Computed values

Calculations on SrCuBi (P-6m2, No. 187) with WC yield a density of electronic states g(E) within roughly 0.2 eV on either side of the Fermi level of 0.274 states/eV per atom and an average Fermi velocity of 3.865 10⁵ m/s. Calculations on GaSb4P2As3 (I-4m2) with r²SCAN yield a density of electronic states g(E) within roughly 0.2 eV on either side of the Fermi level of 0.318 states/eV per atom. Calculations on Ba₂RuRhGe₂ (P-4m2, No. 115) with AM05+SOC yield a density of electronic states g(E) within roughly 0.2 eV on either side of the Fermi level of 0.593 states/eV per atom. With optB86b-vdW, we obtain for HfAuCu4 (F-43m) (at 8 GPa) a density of electronic states g(E) within roughly 0.2 eV on either side of the Fermi level of 0.511 states/eV per atom.